DFT results

crystal & system & method & remark & energy referenced to the polar Pca21 film [meV per formula unit] \\
\hline
polar Pca2₁ orthorhombic HfO$_2$ & ε$_{xx}$ = ε$_{yy}$ = -2% referred to the polar phase's (111) plane, this phase's own lowest-energy orientation & LDA & not checked against measurements & 0.0 \\